First-principles data

an atomic N overlayer on Mo(100) (N coverage of 5.0 atoms/nm²) was studied in BEEF-vdW on rescaled rev-vdW-DF2 geometries (remark: the same calculation in rev-vdW-DF2 missed its lab check on pure metals), where its mean adsorption energy per N atom, N taken from gaseous NH3 minus 3/2 H2, negative if exothermic equals -1.48 eV.